Simulation summary

monoclinic Au5Ni4 [C2/m] was studied in BLYP, where its density of states within about 0.2 eV of the Fermi level equals 1.208 states/eV per atom and its largest spin moment on one atom equals 0.327 μB.